Calculated properties

CoRhNiAl3 (P4mm, no. 99)
functional: DFT (PBEsol)
density of states within about 0.2 eV of the Fermi level: 0.450 states/eV per atom
spin polarisation near the Fermi level: 12.04 %
largest spin moment on one atom: 0.414 μB
Drude plasma energy (mean over directions): 4.625 eV
Drude plasma energy (in the basal plane): 4.843 eV
resistivity times mean free path, ρλ (mean over directions): 12.33 10⁻¹⁶ Ω m²

WReO6 (P4/mmm), +3% uniaxial strain along [001], other dimensions held
functional: AM05
density of states within about 0.2 eV of the Fermi level: 0.168 states/eV per atom
energy relative to the unstrained cell: 22.97 meV/atom
uniaxial stress, positive in tension: 17.05 GPa

HfMoN2 (P-3m1), +0.75% uniaxial strain along [1-100]
functional: DFT (r2SCAN)
density of states within about 0.2 eV of the Fermi level: 0.313 states/eV per atom

Fe6CoPd (Amm2), +2.25% shear strain between [100] and [010]
functional: DFT (PBEsol)
density of states within about 0.2 eV of the Fermi level: 0.768 states/eV per atom
spin polarisation near the Fermi level: -53.11 %
largest spin moment on one atom: 2.711 μB
energy relative to the unstrained cell: 2.435 meV/atom
shear stress: 2.984 GPa